Q: What does PBEsol give for Cr2Fe3Sn3 (Pmmm)?
A: The calculated electronic band gap is 0.00 eV.

Q: What does HSE06 give for hexagonal BaMoSe3 (barium molybdenum selenide) (P63/mmc) (at a pressure of 4 GPa)?
A: The calculated electronic band gap is 0.00 eV.

Q: What does DD-PBE0 give for tetragonal Ba3GeS4 (P4/mmm)?
A: The calculated electronic band gap is 1.98 eV.

Task: estimate the MS2 result for orthorhombic Al3As2GaP2 (Cmm2).
Answer: calculated electronic band gap 1.60 eV

Q: What does HSEsol give for orthorhombic intermetallic TiNiCu4Al2 (Pmmm) (+1% isotropic strain within the (010) plane)?
A: The calculated electronic band gap is 0.00 eV.

Task: estimate the r2SCAN result for orthorhombic titanium monoboride (Pnma) (+3% [100] uniaxial strain).
Answer: calculated electronic band gap 0.00 eV
Experiment gives unstrained TiB (Pnma) a band gap of 0 eV (a metal, no gap).

Q: What does HSE06 give for orthorhombic GeO4V (Cmmm) (remark: doubtful)?
A: The calculated electronic band gap is 0.44 eV.

Task: estimate the r2SCAN result for triclinic BaO12Sc2Te4 (P-1) (-3.6% [100] uniaxial strain).
Answer: calculated electronic band gap 3.89 eV